[RPBE//rev-vdW-DF2] elementary step Co(CH3C(O)CC(CH3)O)(ads) → Co(ads) + CH3C(O)CC(CH3)O(ads) on the mixed Co/Si-terminated CoSi2(110) surface (remark: this method puts whole depositions too far uphill; the surface itself rearranges): reaction energy for separately adsorbed reactants and products = -0.43 eV
[RPBE//r²SCAN+rVV10] Ge(111), with one F on each top Ge atom, etch step F(g) → F (on the site's own Ge), with none of the surface's bonds parted (the first reaction of F• near the Ge-Ge back bond of (*Ge)2GeF2; once the site has reacted with 1 F2), 1.25 nm² cell (remark: not checked against measurements; an adsorbed atom starts beneath the surface; its electronic state is in doubt): energy of the product relative to the separated reactants = -2.82 eV
[r²SCAN+rVV10] amorphous ZnSnO3, reaction Sn-O + H2O → Sn-OH + H-O of one molecule with one Sn-O bond, lowest found in a search over such bonds (remark: this method missed its lab check on reaction energies; a learned potential made the glass; the search is unsure in glasses with a metal; the attacked bond doesn't fully break): ΔE_rxn (vs. free molecule + empty glass, negative = favourable) = -0.42 eV
[RPBE//rev-vdW-DF2] the reaction Hf(NH2)I4* → Hf(NH2)I3* + I* on Hf/N-terminated HfN(100) (remark: this method puts whole depositions too far uphill): reaction energy for separately adsorbed reactants and products = -0.88 eV
[rev-vdW-DF2] the reaction O2* → 2 O* on Ru(0001) precovered with 5.9 CO per nm², 1.02 nm² cell (remark: not checked against measurements; an adsorbed state may be short-lived): reaction energy for separately adsorbed reactants and products = -3.57 eV
[r²SCAN+rVV10//rev-vdW-DF2] surface reaction Rh(CH3)(CO)2* + H* ⟶ Rh(CO)2* + CH4* on the Rh(100) slab (remark: this method puts whole depositions too far uphill): reaction energy for separately adsorbed reactants and products = 0.07 eV
[rev-vdW-DF2] elementary step NH2* + * → NH* + H* on Ir(100) (remark: not checked against measurements): reaction energy for separately adsorbed reactants and products = 0.17 eV
[PBE0-D3(BJ) on r²SCAN+rVV10 geometries] La2O3 with an amorphous structure, reaction La-O + HBr → La-Br + H-O of one molecule with one La-O bond, one reaction site selected for a low transition state, bond length 2.53 Å, 6 O on the attacked La, 4 La on the leaving O, angles to that bond at O of 98°, 106° and 139° (remark: the same calculation in r2SCAN+rVV10 missed its lab check on reaction energies; a learned potential made the glass; other bonds change too; the search is unsure in glasses with a metal; the molecule falls apart with no barrier; the attacked bond doesn't fully break; includes a lasting rearrangement of the glass): ΔE_rxn (vs. free molecule + empty glass, negative = favourable) = -2.94 eV
[r²SCAN+rVV10//rev-vdW-DF2] N(CH3)2 transfer from Al(N(CH3)2)3Cl* to the Al/Ru-terminated RuAl(110) surface to give Al(N(CH3)2)2Cl* and N(CH3)2* (remark: this method puts whole depositions too far uphill; the slab's lower magnetic state isn't used): reaction energy for separately adsorbed reactants and products = -0.47 eV
[r²SCAN+rVV10] BPSG dielectric containing three boron and two phosphorus atoms per 14 silicon atoms (represented by Si28B6P4O75), reaction B-O + H2S → B-SH + H-O of one molecule with one B-O bond, for one 1.37 Å B–O bond chosen for a low-energy transition state, attacked B bonded to 3 O, leaving O bonded to 1 B and 1 Si with a bond angle of 127° (remark: this method missed its lab check on reaction energies; the glass is a bond-switching model): ΔE_rxn (vs. free molecule + empty glass, negative = favourable) = 0.35 eV
[optB88-vdW//rev-vdW-DF2] Al(C2H5)Cl* → Al(C2H5)* + Cl* on Al/Cu-terminated θ-CuAl2(101) (remark: this method puts whole depositions too far uphill): reaction energy for separately adsorbed reactants and products = 0.09 eV
[rev-vdW-DF2 on r²SCAN+rVV10 geometries] Zr2Al2O7 with an amorphous structure, reaction Zr-O + HBr → Zr-Br + H-O of one molecule with one Zr-O bond, averaged over 3 representative bonds (remark: the same calculation in r2SCAN+rVV10 missed its lab check on reaction energies; a learned potential made the glass; the search is unsure in glasses with a metal; at some sites the attacked bond doesn't fully break): ΔE_rxn (vs. free molecule + empty glass, negative = favourable) = 3.02 eV
[r²SCAN+rVV10//rev-vdW-DF2] reaction NiHCl* + H* → NiCl* + H2* on Al-terminated Ni2Al3(10-11) (remark: this method puts whole depositions too far uphill): reaction energy for separately adsorbed reactants and products = 0.97 eV
[rev-vdW-DF2] surface reaction cyclo[CH(SiCl2)CHCHCHCH](ads) → cyclo[CH(SiCl)CHCHCHCH](ads) + Cl(ads) on ScSi(010) with Sc/Si termination (cell with c < a < b) (remark: not checked against measurements): reaction energy for separately adsorbed reactants and products = -0.26 eV
[rev-vdW-DF2] dissociation of adsorbed Si2H6 into SiH3SiH2* and H* on the Co/Si-terminated (100) surface of CoSi at an EtCp precoverage of 1.9 nm⁻², simulation cell of 1.56 nm² in the surface plane (remark: not checked against measurements; it may split as it lands): reaction energy for separately adsorbed reactants and products = -0.41 eV
[rev-vdW-DF2] reaction CuI* + Al* → AlI* + Cu* on Al/Cu-terminated η2-CuAl(001) (axes b < c < a) (remark: this method puts whole depositions too far uphill): reaction energy for separately adsorbed reactants and products = 0.44 eV
[optB88-vdW//rev-vdW-DF2] MoF6* + SiI3* → MoF5* + SiFI3* step on the (110) surface of Mo5Si3 with Si termination (remark: this method puts whole depositions too far uphill): reaction energy for separately adsorbed reactants and products = -0.30 eV
[RPBE//r²SCAN+rVV10] Si(100)-(2×1):Cl with one Cl on each dimer atom, etch step (*O)2(*SiCl)SiCl + Cl(g) → (*O)2SiCl2 + *SiCl• (Cl• breaking the Si-Si dimer bond; O inserted in two of its back bonds), lateral cell area of 1.18 nm² (remark: not checked against measurements; its electronic state is in doubt; without the halogen atom's spin-orbit coupling): energy of the product relative to the separated reactants = -1.32 eV
[HSE06-D3(BJ)//r²SCAN+rVV10 with a CCSD(T) cluster correction] β-Si3N4(0001) terminated with 6.0 NH2 and 6.0 NH groups per nm², reaction N-SiH2(NEt2)* + NH2 → N-SiH2(NH2)* + NEt2 (ligand's substitution by a radical; following N-H* + SiH2(NEt2)2 → N-SiH2(NEt2)* + HNEt2; the grafted Si is bonded to one NH of the surface), 1.50 nm² slab cell (remark: not checked against measurements): reaction energy from separated reactants to separated products = -0.41 eV, reaction energy from separated reactants to adsorbed products, before desorption = -0.72 eV, product desorption energy = 0.31 eV
[optB88-vdW//rev-vdW-DF2] SiH4* + Br* → SiH3* + HBr* over the Mo/Si-terminated (110) face of tetragonal MoSi2 (remark: not checked against measurements): reaction energy for separately adsorbed reactants and products = 1.28 eV
[optB88-vdW//rev-vdW-DF2] reaction H2* → 2 H* on Al/Sc-terminated Al3Sc(111) precovered with 16.4 Al per nm², simulation cell of 1.16 nm² in the surface plane (remark: not checked against measurements; the surface itself rearranges): reaction energy for separately adsorbed reactants and products = -0.83 eV
[r²SCAN+rVV10//rev-vdW-DF2] the reaction (Cp)* → CHCHCHCHCH* on Al-terminated NiAl(100) (remark: not checked against measurements): reaction energy for separately adsorbed reactants and products = 0.11 eV
[rev-vdW-DF2] Si3H8* → SiH3SiH2SiH2* + H* step on Ni-terminated δ-Ni2Si(100), indexed with b < a < c, at an Si precoverage of 13.4 nm⁻², simulation cell of 1.05 nm² in the surface plane (remark: not checked against measurements; the surface itself rearranges): reaction energy for separately adsorbed reactants and products = -1.34 eV
[RPBE//r²SCAN+rVV10] otherwise clean GaAs(111)A (2×2), reaction C(CH3)3* → H* + CH2C(CH3)2(g) (β-hydride elimination; the group's β H atom goes to a surface As atom that is bonded to its site) at two bonded surface atoms (Ga-C(CH3)3 and bare As), 1.66 nm² slab cell (remark: not checked against measurements): reaction energy to the separated products = 1.15 eV, energy of reaction to the adsorbed products (desorption not included) = 1.71 eV, product desorption energy = -0.55 eV